## ordered Mg0.5Cd0.5In0.5Ga1.5O4 [R3m, rhombohedral]
DFT-PBEsol results
energy of formation: -1.89 eV/atom